First-principles data

formula, symmetry, case, method, remark, result
monoclinic Co4Ge3Si, "Cm, No. 8", -, DFT (PBEsol), -, lattice constant a 11.51 Å; lattice constant b 3.643 Å; lattice constant c 4.852 Å; density 7.969 g/cm³; mean distance to the nearest neighbour 2.337 Å; β of the conventional cell 99.42 °
Pt5Rh3, I4/mmm, "neutral Pt vacancy (next to 8 Pt and 4 Rh), 32-atom cell", DFT (PBEsol), -, mean outward shift of the defect site's first shell of neighbours -0.059 Å; largest shift of a host atom 0.075 Å
delafossite LaCuO2, R-3m, "(11-20) surface, 3.9 Å film", r2SCAN meta-GGA, -, calculated smallest direct gap 2.782 eV
monoclinic AlGaInP3, "Cm, No. 8", -, PET-OMat-S+D3(BJ) (machine-learned potential), -, volume 22 Å³ per atom
cubic antiperovskite AgMn3N, -, -, DFT (PBE), doubtful, density of states within about 0.4 eV of the Fermi level 0.531 states/eV per atom
alpha-cadmium sulfate, "Pmn2_1, No. 31", "N incorporated on the O sublattice (NO) (site 3 of 3), substitution level 1/16", DFT-LDA, -, calculated widest gap near the Fermi level 2.013 eV; calculated gap between filled and empty levels 0.417 eV
Heusler MnRh2Sn, Fm-3m, "(110) surface, 6.6 Å film", DFT-LDA, -, net magnetic moment 1.1 μB per atom
cubic Mg3O4Zn, "Pm-3m, No. 221", "Li incorporated on the Zn sublattice (LiZn), substitution level 1/4", PBE+D3(BJ), -, substitution energy -0.1 eV
monoclinic AlCu(100) surface, "C2/m, No. 12", film thickness 11.3 Å, MACE-MPA-0 (machine-learned potential), -, surface energy 1.2 J/m²
rhombohedral CdSe2Zn, "R3m, No. 160", "Ga incorporated on the Cd sublattice (GaCd), substitution level 1/7", r2SCAN meta-GGA, doubtful: it includes the strain energy of another functional's geometry, substitution energy 1.1 eV
trigonal BaO9Sr2Ti3, "P-3m1, No. 164", "neutral O-site vacancy (VO) (site 1 of 2), 30-atom host supercell", DFT (PBEsol), -, mean outward shift of the defect site's first shell of neighbours 0.152 Å; largest shift of a host atom 0.185 Å
monoclinic Ge2Si6Ta3Ti, "C2, No. 5", -, DFT (PBE), -, density 8.341 g/cm³; mean distance to the nearest neighbour 2.574 Å; lattice constant a 8.741 Å; lattice constant b 8.490 Å; lattice constant c 4.853 Å; β of the conventional cell 90.04 °